Q: What does r2SCAN+rVV10 give for a free-standing (111) slab of polar orthorhombic (Pca21) ZrO₂ with 4 cation layers (polar axis c, with 4 H2O taken up on each face and 1 × (H⁺ taken off on the positive face and H⁺ added on the negative face) per 46 Å² cell) (remark: not checked against measurements)?
A: The surface energy (mean of both faces, relative to the crystal and free H2O at 0 K) is -0.32 J/m², the energy relative to the bulk monoclinic (P21/c) phase and free H2O at 0 K is -79.1 meV per cation, the energy of the crystal that it was cut from relative to the bulk monoclinic (P21/c) phase is 34.8 meV per cation and the energy change from the bare film (per cell, taking up H2O, negative if favorable) is -10.712 eV.

Q: What does PBEsol on r2SCAN+rVV10 geometries give for a free-standing (-111) film of 3 cation layers cut from monoclinic (P21/c) Hf0.5Zr0.5O2 (Hf and Zr in alternate planes, bare) (remark: not checked against measurements)?
A: The surface energy (mean of both faces) is 1.13 J/m², the energy relative to the bulk monoclinic (P21/c) phase is 516.4 meV per cation and the magnitude of the difference between its faces' vacuum levels is 0.01 eV.

Q: What does r2SCAN on r2SCAN+rVV10 geometries give for a slab model of the orthorhombic Pbcn HfO₂ (110) surface (free-standing, 4 cation layers) (indexed on a 4.9 × 5.7 × 5.2 Å cell, with 2 H2O taken up on each face per 39 Å² cell) (remark: the same calculation in r2SCAN+rVV10 missed its lab check)?
A: The surface energy (mean of both faces, relative to the crystal and free H2O at 0 K) is -0.02 J/m² and the energy change from the bare film (per H2O taken up, negative if favorable) is -1.998 eV.